r2SCAN+rVV10 predicts that Ba2LaSe3 (barium lanthanum selenide) in P-3m1, #164 has an imaginary part of the interband dielectric function at 3 eV of 0.70 and an imaginary part of the interband dielectric function at 5 eV of 6.1.
r2SCAN+U gives Cu3Co4ZrO12 (copper cobalt zirconium oxide) in Immm, #71 a magnetization of 0.065 T and a spin polarisation at the Fermi level of 60 %.
r2SCAN predicts that V6ReOs intermetallic in P4/mmm, #123 has a theoretical energy gap of 0.00 eV.
r2SCAN gives Mg3TiTa3N8 (magnesium titanium tantalum nitride) in R-3m, #166 a modulus of elasticity in shear of 145 GPa, a Young's modulus of 352 GPa, a negative ratio of transverse to axial strain of 0.21, a mass density of 7.88 g cm⁻³, a K of 199 GPa and a universal elastic anisotropy index of 0.58.
r2SCAN gives CoPTe in Pmn21, #31 an imaginary part of the interband dielectric function at 3 eV of 23 and an imaginary part of the interband dielectric function at 5 eV of 12.
r2SCAN predicts that Ta5AlP2 (tantalum aluminum phosphide) in I4/mcm, #140 has a DOS(EF) of 0.44 per eV per atom.
HSE06 predicts that KNaThF6 (potassium sodium thorium fluoride) in P-3, #147 has a theoretical Eg^dir of 9.35 eV, a theoretical band gap including spin-orbit coupling of 9.15 eV and a theoretical minimum vertical band gap in the presence of SOC of 9.18 eV.
r2SCAN predicts that PtGaAl4 intermetallic in I41/amd, #141 (remark: metallic, and in good metals electrons carry most of the heat) has a B/G of 1.85, a longitudinal sound velocity of 5.63 km s⁻¹, a transverse elastic wave velocity vt of 3.16 km s⁻¹, a mean sound velocity vm of 3.51 km s⁻¹, a Debye temperature of 402 K and a lower limit of lattice thermal conductivity of 0.98 W/(m·K).
r2SCAN+SOC predicts that C6H18N8O6S2 in P-1, #2 has a valence-band spin splitting of 0.00 meV, a spin-splitting parameter α of the valence band of 0.00 eV Å, a spin-orbit-induced spin splitting in the conduction band of 0.00 meV and a CB spin-splitting coefficient α of 0.00 eV Å.
r2SCAN+rVV10 gives C4H8CuN2O4 in P21/c, #14 a net magnetization of 0.03 μB/atom.
r2SCAN+rVV10 gives C16H22La2O14P4 in P-1, #2 an average Bader charge of La of 2.32 e, an average Bader charge of H of 0.22 e, an average Bader charge of C of -0.19 e, an average Bader charge of P of 3.65 e and an average Bader charge of O of -1.49 e.
r2SCAN gives ScW2Fe9 intermetallic in R-3m, #166 a resistivity × MFP, worst axis of 18.6 ×10⁻¹⁶ Ω m² and a current spin polarization of 30 %.
r2SCAN gives Ti4ZnGe7 (titanium zinc germanide) in I-4m2, #119 a ΔHf of -0.41 eV atom⁻¹.
r2SCAN gives NbW2 intermetallic in P-3m1, #164 a Nb 4d partial density of states at the Fermi level per eV per Nb atom of 0.37 and a W 5d partial density of states at the Fermi level per eV per W atom of 0.29.
r2SCAN gives HfZn2Ga5 intermetallic in C2/m, #12 an electric field gradient Vzz at Hf of -5.57 ×10²¹ V/m², an electric field gradient asymmetry η at the hafnium nucleus of 0.69, a modulus of the hafnium nuclear quadrupole coupling e²Qq/h of 454 MHz, a highest zero-field quadrupole resonance frequency of the Hf nuclei of 92.3 MHz, an electric field gradient Vzz at Zn of -6.07 ×10²¹ V/m² and an electric field gradient asymmetry η at the zinc nucleus of 0.46.
r2SCAN gives CsSb4F13 in I-4, #82 an energy above hull (E_hull) of 0.0 meV/atom, a cohesive energy Ec of 3.83 eV atom⁻¹, a mass density of 4.59 g cm⁻³ and a ΔEf with SOC of -2.577 eV atom⁻¹.
r2SCAN gives Hf2ZrNi intermetallic in P4/mmm, #123 a width of the energy range where the principal components of Re ε differ in sign of 0.00 eV and an average interband ε₂ between 800 and 2500 nm of 55.
r2SCAN gives Hf4AlC2Se in P-6m2 a theoretical energy gap of 0.00 eV.
r2SCAN predicts that Sc2ZrGa9 in P4/mmm has a DOS(EF) of 0.37 per eV per atom.
r2SCAN predicts that CsCrO3F in Cc, #9 has a 5p-projected electron count per Cs site in the occupied bands of 6.0, an occupied Cs 5p band center relative to the valence band maximum of -5.36 eV, a 3d-projected electron count per Cr site in the occupied bands of 3.9, an occupied Cr 3d band center relative to the valence band maximum of -3.47 eV, a 2p-projected electron count per O site in the occupied bands of 4.6 and an occupied O 2p band center relative to the valence band maximum of -1.77 eV.
r2SCAN+rVV10 shifted to the HSE06 gap gives SrLa2Br8 (strontium lanthanum bromide) in C2/m, #12 an absorption threshold for vertical transitions at α = 1 μm⁻¹ of 4.51 eV, a theoretical excess of the optical onset over the energy gap of 0.18 eV, an absorption threshold for vertical transitions at α = 10 μm⁻¹ of 4.88 eV, a linear absorption coefficient (direct transitions, 589 nm) of 0.00 per μm and a η_max of an ideal 0.5 μm thick solar cell (direct transitions only) of 0.0 %.
r2SCAN gives KMnCrSe3 (potassium manganese chromium selenide) in P21/m, #11 an electron effective mass along b of 3.4 mₑ and an electron effective mass in a direction tilted 9 degrees from the c axis of 8.4 mₑ.
r2SCAN predicts that Zr2RhPt5 intermetallic in Pbam, #55 has a 4d-projected electron count per Zr site in the occupied bands of 2.9, a centroid of the occupied Zr 4d PDOS (EF = 0) of -3.64 eV, a 4d-projected electron count per Rh site in the occupied bands of 8.3, a centroid of the occupied Rh 4d PDOS (EF = 0) of -2.53 eV, a 5d-projected electron count per Pt site in the occupied bands of 8.9 and a centroid of the occupied Pt 5d PDOS (EF = 0) of -3.68 eV.
r2SCAN predicts that Y5TaRu6 intermetallic in Immm, #71 has a 450 nm reflectance of 39 %, a 550 nm reflectance of 46 %, a 633 nm reflectance of 48 % and a 650 nm reflectance of 48 %.